DFT results

Compound & Case & Method & Remark & Result \\
\hline
α-PbO$_{2}$-structured TiO$_{2}$ with 1 Zn_Ti and 2 Sb_Ti substitutions in 8 formula units & lowest arrangement found, stress-free, space group C2 & r2SCAN+rVV10 & not checked against measurements; the α-PbO2-type cell's phonons weren't tested & mean bond length of Sb 1.984 Å; effective coordination number of Sb 6; mean bond length of Ti 1.939 Å; effective coordination number of Ti 5.4; mean bond length of Zn 2.066 Å; effective coordination number of Zn 5.6 \\
anatase TiO2 with 4 Sc for Ti and 4 Sb for Ti in 8 formula units & lowest arrangement found, stress-free, space group I-4m2 & r2SCAN+rVV10 & not checked against measurements & mean bond length of Sb 1.981 Å; effective coordination number of Sb 6; mean bond length of Sc 2.094 Å; effective coordination number of Sc 5.8 \\